DFT results

Within r2SCAN+rVV10, a free-standing (101) film of 8 cation layers cut from polar orthorhombic (Pca21) Hf0.5Zr0.5O2 (polar axis c, Hf and Zr in alternate planes, at +3% biaxial strain, with 1 × (OH⁻ added on the positive face and H⁺ added on the negative face) per 39 Å² cell) (remark: not checked against measurements) is found to have a vertical distance from cation layer 7 to cation layer 8, counted from the surface with positive bound charge of 1.555 Å.
the dissociation of adsorbed COH into adsorbed CO and H on Ni/Si-terminated NiSi(010) (b < a < c setting) was studied in rev-vdW-DF2 (remark: not checked against measurements), where its reaction energy relative to isolated adsorbed species, without coadsorbate interactions equals -0.73 eV.
Within ωB97M-V//ωB97X-D3(BJ), the gas-phase dissociation Mo(O)Et⁺ (rearranged) → MoO + C2H5⁺ (remark: not checked against measurements; a ground state's spin is unsure) is found to have a dissociation energy D_0 of 3.66 eV.
Within HSE06 ΔSCF on r2SCAN+rVV10 geometries, a C atom (bonded to 3 H and C; one of 3 alike) of intact adsorbed AlEt3 on amorphous HfO₂ with a surface OH density of 6.7 nm⁻² (adsorbed at a surface density of 0.84 × 10¹⁴ per cm²) (remark: its lab check passed, but had no case like this; one small patch, and a learned potential made the glass) is found to have a C 1s core-level binding energy (CLBE, from the surface's pre-adsorption vacuum level, aligned to one measured peak) of 288.73 eV.